Ni5Si2 in Cccm | DFT-r2SCAN | mean density of states in a window of roughly ±0.4 eV centred on E_F 0.571 states/eV per atom
Hf5Fe2Au in I4/mcm, neutral missing Fe atom, periodic cell with 32 atoms | mBEEF | mean density of states in a window of roughly ±0.4 eV centred on E_F 0.881 states/eV per atom
TaNb4Ru5 (101) in P4/m, d_slab = 11.2 Å | DFT-HSE06 | work function 3.75 eV
L12 FePd3 in Pm-3m, (311) surface, 6.9 Å film | TM | mean density of states in a window of roughly ±0.2 eV centred on E_F 0.792 states/eV per atom | near-E_F spin polarization -44.68 % | largest local magnetic moment (spin contribution) 3.344 μB
Au4SiGeO6 in P1 | evGW0@PBEsol | median optical transition energy 7.606 eV
NiO2 in P63mc, free-standing 2D crystal, 2 monolayers | optPBE-vdW | EA 7.32 eV
Zn2OSe in I-42d | SG4 | direction-averaged hole mass m_h (harmonic mean) 0.213 m₀
L10 CoPt, Au replacing Co, site fraction 1/16 | N12 | mean density of states in a window of roughly ±0.4 eV centred on E_F 1.246 states/eV per atom | near-E_F spin polarization -59.49 % | total magnetic moment per cell 32.77 μB | largest local magnetic moment (spin contribution) 1.815 μB